{"formula": "a-InGaZnO (In:Ga:Zn = 1:1:4)", "case": "Zn atom (bonded to 4 O; 3.44 Å from the defect) at interstitial H (charge -1; as a hydroxyl; nearest metals Zn at 2.5 Å, In at 2.6 Å, Zn at 2.9 Å, In at 2.9 Å and Zn at 3.4 Å)", "xc": "r²SCAN", "remark": "such values missed their lab check; a learned potential made the glass; metals trap two of the electrons, and in HSE06 such forms are almost never as stable as charge +1; includes a lasting rearrangement of the glass; the sign means little, as η is near 1", "QCC C_Q for Zn-67 [MHz]": -20.0, "asymmetry parameter of the nuclear quadrupole interaction": 0.95}